Ir(111) with a quarter monolayer of O adsorbed at fcc hollows in a (2×2) pattern, N atom (bonded to 2 C and Ti, and to Ir of the surface; one of 2 alike) of intact adsorbed Ti(NMe2)4, coverage = 0.98/nm2
functional: r2SCAN+rVV10
remark: partly dissociated, with a bond stretched by over 18%
smallest bond length d(N–C): 1.47 Å
longest N–C bond length: 1.48 Å
N–Ti bond length: 2.34 Å
length of the N-Ir bond to the substrate: 2.17 Å
vertical offset Δz from the highest non-H atom of the pre-adsorption surface: 1.1 Å

wurtzite GaN in P63mc, Pd on Ga's site, in the growth that favours it most, with chemical potentials relative to the elements of -1.05 eV for Pd and -0.27 eV for Ga
functional: r2SCAN with HSE06 band edges
remark: the defect may not keep this charge in a larger cell; an unsure finite-size correction; not checked against measurements
energy of formation for net charge +3 with the electron chemical potential at the VBM: 4.96 eV
energy of formation for net charge -3 with the electron chemical potential at the VBM: 15.19 eV

wurtzite ZnO in P63mc, Mg on Zn's site next to a vacancy of Zn, charge -1, spin 1/2, about Cs symmetry, nucleus: Zn with 4 O at 1.93 to 2.00 Å, 2.0 Å from the atom with the most spin, mean of 2 alike
functional: HSE06
remark: the isotropic part lacks core polarization
⁶⁷Zn HFC tensor eigenvalue of least magnitude: -16.0 MHz
zinc-67 hyperfine interaction along the principal axis of intermediate coupling strength: -17.0 MHz
principal component of A(⁶⁷Zn) with the largest absolute value: -21.5 MHz

pristine TiN (100) facet, surface Ti atom (bonded to 5 N, and to C of the adsorbate; level with the adsorbate-free surface's top heavy atom) beside reacted hexafluorobutadiene (split into C4F5 (on Ti) and F (on Ti)), coverage = 0.86/nm2
functional: RPBE ΔSCF on r2SCAN+rVV10 geometries
remark: its lab check passed, but had no case like this; its calibration, in a metal, may not carry over; other products may be lower
BE(Ti 2p3/2) relative to the Fermi edge with single-line experimental calibration: 454.90 eV